Computed values

We ran MACE-MPA-0 (machine-learned potential) on Ni$_6$MgAs$_2$P$_2$ in Amm2 and found that its B$_0$ is 142 GPa.
When Nb$_2$TiSi$_5$Ge in C2 is calculated with PBEsol, the B$_0$ is 172 GPa.
When IrGa4Al in I4/mcm is calculated with HSE06, the B$_0$ is 110 GPa.
When Au$_8$Pt$_4$La in I4/mmm is calculated with HSE06, the B$_0$ is 144 GPa.
When Ru5Pt3Al8 in Pm-3m is calculated with PET-OMat-S (machine-learned potential), the B$_0$ is 196 GPa.
When ordered Mg$_{0.75}$Zn$_{0.25}$Se in I$\bar{4}$2m is calculated with r²SCAN, the B$_0$ is 53 GPa.
We ran PET-MAD-S 1.6 (machine-learned potential) on InGaBSb3 in Imm2 and found that its B$_0$ is 58 GPa.
We ran PBEsol on AlGa$_3$BAs$_5$ in Cm and found that its B$_0$ is 78 GPa.
When In5GaSb6 in C2 is calculated with PBEsol, the B$_0$ is 44 GPa.
When K$_3$Cs$_3$TeS$_2$Se$_3$ in R3 is calculated with r²SCAN, the B$_0$ is 15 GPa.
We ran MACE-MPA-0 (machine-learned potential) on La6As2SbBiP2 in C2/m and found that its B$_0$ is 58 GPa.
We ran PBEsol on AlInPd$_4$La$_2$ in P$\bar{3}$m1 and found that its B$_0$ is 96 GPa.
When Cu$_2$Mg$_2$Ca in I4/mmm is calculated with PET-MAD-S 1.6 (machine-learned potential), the B$_0$ is 49 GPa.
We ran SevenNet-0+D3(BJ) (machine-learned potential) on Nb$_2$GaAlO$_8$ in Cm and found that its B$_0$ is 172 GPa.
We ran r²SCAN on Ni$_2$Pd$_3$Fe in P2/m and found that its B$_0$ is 189 GPa.
When Bi$_3$ScSe$_6$ in P2$_1$/m is calculated with PET-OMAD-S (machine-learned potential), the B$_0$ is 38 GPa.